DFT results

ordered AlP0.6Sb0.4 in No. 5 was studied in GGA-PBE (remark: doubtful), where its electron effective mass m* equals 0.33 mₑ.
Within PBE+D3(BJ), WSSe in R3m is found to have an electron effective mass m* of 0.49 mₑ.
Within r2SCAN+rVV10, Ge2SiP3 in Cm is found to have an electron effective mass m* of 0.28 mₑ.
Within PBE+D3(BJ), a sheet of Sb4Se3Te3 in Pm (2 layers) is found to have an electron effective mass m* of 0.11 mₑ.
ordered Zn0.25Cd0.75Se0.5S0.25Te0.25 in No. 6 was studied in GGA-PBE, where its electron effective mass m* equals 0.06 mₑ.
Within GGA-PBEsol, Pb4S2TeSe in Fmm2 (remark: doubtful: the gap is so narrow that the bands may be inverted) is found to have an electron effective mass m* of 0.17 mₑ.
Y3GaO6 in No. 146 was studied in GGA-PBE, where its electron effective mass m* equals 0.46 mₑ.
Within AM05, MgZn5O6 in No. 156 is found to have an electron effective mass m* of 0.19 mₑ.
Within PBE+D3, CsRbO2 in Imm2 is found to have an electron effective mass m* of 0.60 mₑ.
Within r2SCAN meta-GGA, ordered LiBr0.5Cl0.5 in No. 123 is found to have an electron effective mass m* of 0.41 mₑ.
A sheet of ordered W0.5Mo0.5S1.5Se0.5 in No. 8 (1 layer) was studied in PBE+D3(BJ) (remark: doubtful), where its electron effective mass m* equals 0.48 mₑ.
Within PBE+D3(BJ), SnPtS2Se2 in No. 6 (remark: doubtful: the gap is so narrow that the bands may be inverted) is found to have an electron effective mass m* of 0.66 mₑ.
Within DFT-LDA, ScGaO3 in No. 12 is found to have an electron effective mass m* of 0.44 mₑ.
LuInAl2O6 in No. 146 was studied in mBJ, where its electron effective mass m* equals 0.45 mₑ.
Within GGA-PBEsol, Zr3SnC4 in No. 215 is found to have an electron effective mass m* of 0.31 mₑ.
ordered Zn0.4Cd0.6S0.2Se0.4Te0.4 in No. 8 was studied in GGA-PBE, where its electron effective mass m* equals 0.07 mₑ.
Within r2SCAN+D3(BJ), beta-indium monoselenide in No. 194 is found to have an electron effective mass m* of 0.12 mₑ. When InSe (phase not stated) is measured, the electron mass is 0.143 m_e.
ordered ZnSe0.125S0.375Te0.5 in No. 119 was studied in PBE+D4, where its electron effective mass m* equals 0.11 mₑ.
Zn6Te4SSe in P-4m2 was studied in GGA-PBEsol, where its electron effective mass m* equals 0.09 mₑ.
Within rVV10, a sheet of Bi3SbTe6 in No. 8 (1 layer) is found to have an electron effective mass m* of 0.09 mₑ.
A sheet of Bi3SbSeTe5 in No. 8 (2 layers) was studied in rVV10, where its electron effective mass m* equals 0.08 mₑ.
ordered SrSe0.75S0.25 in No. 221 was studied in GGA-PBEsol, where its electron effective mass m* equals 0.37 mₑ.
ordered HfS1.5Se0.5 in No. 8 was studied in PBE+D3(BJ) (remark: doubtful), where its electron effective mass m* equals 0.51 mₑ.
Within DFT-LDA, MgCdZn4O6 in No. 8 is found to have an electron effective mass m* of 0.16 mₑ.